KHBr2 in I4/mcm, (100) facet, 10.9 Å film by DFT-PBEsol → ionisation energy 6.89 eV
CuAl5 in P-3m1, Pb on the Al site (Pb_Al) (site 3 of 3), 1 in 20 by rSCAN → DOS within ~0.4 eV of EF 0.366 states/eV per atom
NbS in P-3m1, Mo substituting for Nb, 1 in 18 by TM (remark: doubtful: it includes the strain energy of another functional's geometry) → substitutional energy 1.30 eV
Zn3SSeTe in C2, Ga substituting for Zn (next to 2 S and 2 Se), 1 in 15 by DFT-r2SCAN → lattice parameter a 5.780 Å, cell length b 17.03 Å, unit cell dimension c 4.120 Å, ⟨d⟩ from the doped site to its 4 NNs 2.552 Å, per-atom volume change ΔV/V0 1.178 %
paraelectric BaAl2O4, Zn on the Al site (Zn_Al), 1 in 12 by DFT-PBEsol → total spin moment ms of the cell 1 Bohr magnetons, highest spin moment of any atom 0.138 Bohr magnetons
Ga2Al3P2Sb3 in R3m, neutral P vacancy (V_P) (site 2 of 2), 40-atom cell by DFT (LDA) → theoretical energy of the lowest unoccupied state relative to the highest occupied state 0.000 eV
InAu2Sb in R-3m, (11-20) surface, 10.4 Å film by DFT-PBEsol → E_vac − EF 4.55 eV
SrCaMgPSb in Cmc21 by DFT-HSE06 → theoretical largest gap near EF 1.466 eV, theoretical energy of the lowest unoccupied state relative to the highest occupied state 1.466 eV
V11Mo in Immm, (001) facet, 19.0 Å film by DFT-r2SCAN → E_vac − EF 4.88 eV
W3B in Cmcm, neutral H interstitial defect (H_i), 24-atom cell by DFT-PBEsol → DOS within ~0.4 eV of EF 0.493 states/eV per atom
Ta5Ru6Cu in Immm, (001) facet, 6.6 Å film by r2SCAN+D3(BJ)+SOC → DOS within ~0.2 eV of EF 0.874 states/eV per atom
NbAs2 in C2/m, Mo on the Nb site (Mo_Nb), 1 in 16 by r2SCAN+rVV10 (remark: doubtful) → substitutional energy 1.11 eV